Calculated properties

[HSE06 with spin-orbit coupling where it matters, at 300 K] La2Pd2O5 (P42/m), carriers: holes: hole density-of-states effective mass (HSE06) = 7.07 m_0